Computed values

With strained cells' levels (r²SCAN, without spin-orbit coupling), we obtain for Ca3SnF2 in Cmcm a hole deformation potential of 2.6 eV.

With DFT (r2SCAN), we obtain for Ca4ZnO5 in I4/m a volume of 12.9 A^3/atom.

Calculations on La2ZnFeO6 in C2/m with DFT (r2SCAN) yield a mass density of 6.83 g/cc, a formation energy ΔEcp relative to the most competing phases of -18 meV per atom and a cohesive energy (E_coh) of 5.79 eV/atom.

Calculations on Ba4FeTaO8 in Cmmm with r²SCAN+U yield a net spin moment of 0.00 μB per atom.